{"formula": "In-Ga-Zn oxide (amorphous, 1:4:1 metal atomic ratio)", "case": "O atom (neighbours Ga at 1.83 Å (which has 4 O), Ga at 1.87 Å (5 O), Ga at 2.01 Å (6 O)), defect-free, melt-quenched sample 2, broadened by 1 eV, energy scale aligned to the experimental peak of ZnO", "xc": "r²SCAN with half a core hole", "remark": "not checked against measurements; a learned potential made the glass", "O K-edge XANES peak height (absolute cross section, peak 1 of 2) [Mb]": 1.42, "O K-edge XANES peak height (absolute cross section, 2nd of 2 peaks) [Mb]": 0.84}